Calculated properties

wurtzite AlN with Mg on 8.33% of the cation sites and Ta on 4.17% of the cation sites (stress-free, one quasi-random Al42Mg4Ta2N48 cell) was studied in r2SCAN meta-GGA (remark: the same calculation in r2SCAN+rVV10 missed its lab check), where its electromechanical coupling kt² equals 8.8 %.